Calculated properties

r2SCAN+rVV10 run on unsupported 8-cation-layer (011) slab cleaved from ferroelectric o-HfO2 (Pca21), polar axis c, 1×2 cell, with 1 × (OH⁻ added on the positive face and H⁺ added on the negative face) per 74 Å² cell (remark: not checked against measurements) finished: mean metal–ligand bond distance ⟨d⟩ in metal layer 7 numbered from the positive polar face = 2.133 angstrom, mean metal–ligand bond distance ⟨d⟩ in metal layer 8 numbered from the positive polar face = 2.077 angstrom
r2SCAN+rVV10 run on unsupported 8-cation-layer (001) slab cleaved from ferroelectric o-ZrO2 (Pca21), polar axis c, with 1 × (OH⁻ added on the positive face and H⁺ added on the negative face) per 27 Å² cell (remark: not checked against measurements) finished: mean metal–ligand bond distance ⟨d⟩ in metal layer 7 numbered from the positive polar face = 2.148 angstrom, mean metal–ligand bond distance ⟨d⟩ in metal layer 8 numbered from the positive polar face = 2.110 angstrom